DFT results

Zr4WC5 [R-3m, rhombohedral], [0001] axis strained uniaxially by -1.2% / PBEsol / length of lattice vector a 3.259 Å / cell parameter along the c axis 39.37 Å / crystallographic density Dx 8.373 g/cm^3 / mean nearest-neighbor separation 2.279 Å / minimum first-shell distance around W 2.209 Å / longest W bond length in the first coordination shell 2.209 Å
ZnAl6SiN8 [Pm, monoclinic], ε_biax = -1.5% in the (010) plane / PBE / theoretical band gap 3.46 eV
GeSi2N4 [P21/m, monoclinic] / PBEsol / minimum first-shell distance around Ge 1.816 Å / longest Ge bond length in the first coordination shell 1.851 Å
LiPF6 [R-3], +1% biaxial strain in the (0001) plane / PBE+D4 / CBM effective mass 0.87 m0
LiPbSn [P63/mmc] / LDA / atomic volume 25.1 Å³/atom
PbH2 [Fm-3m] / r2SCAN (remark: doubtful) / density of states N(E) averaged over approximately EF ± 0.2 eV 0.116 states/eV per atom
WMoS2Se2 [P3m1, trigonal], ε_biax = -1% in the (0001) plane / optB88-vdW / directionally averaged hole effective mass (harmonic mean) 0.825 m0
TiTaSi4 [F222, orthorhombic], at p = 16 GPa / PBE / density of states N(E) averaged over approximately EF ± 0.2 eV 0.240 states/eV per atom
Si3C [P-4m2, tetragonal], ε_biax = +3.6% in the (001) plane / r2SCAN / length of lattice vector a 3.551 Å / cell parameter along the c axis 4.887 Å / crystallographic density Dx 2.594 g/cm^3 / mean nearest-neighbor separation 2.101 Å / minimum first-shell distance around Si 2.039 Å / longest Si bond length in the first coordination shell 2.287 Å
Mg2Sn2HfO8 [C2/m, monoclinic] / PBE / Hf-site bond length averaged over the 6 nearest neighbours 2.113 Å
RuCo2Si6 [P-3m1], +1% biaxial strain in the (11-20) plane / r2SCAN / density of states N(E) averaged over approximately EF ± 0.2 eV 0.318 states/eV per atom / average in-plane stress (tensile positive) 2.824 GPa
BiSbS3 [R3m, rhombohedral] / PBE+D3(BJ) / theoretical band gap 0.39 eV
HfPtS4 [P2/m, monoclinic], [100] axis strained uniaxially by -2% / PBE+D3(BJ) / theoretical band gap 0.59 eV
HfPtSe2Te2 [Pm, monoclinic], lattice parameters set to HfZrSe2Te2 values / PBE+D3(BJ) / theoretical band gap 0.00 eV
Ge3SiO8 [Cmmm, orthorhombic], ε_biax = +0.5% in the (001) plane / r2SCAN / longest Ge bond length in the first coordination shell 1.926 Å / (001) out-of-plane strain -0.280 %
Mo2S3Se [P3m1], -3% uniaxial strain along [1-100] / GW (G0W0 from LDA) (remark: doubtful) / theoretical minimum direct energy gap 1.837 eV